First-principles data

Zr6PdTe2 (P-62m), (10-10) surface, 20.0 Å film
functional: DFT-HSE06
theoretical energy band gap: 0.00 eV

MgZnCdS2Se (Cc)
functional: DFT-PBEsol
formation enthalpy: -0.90 eV atom⁻¹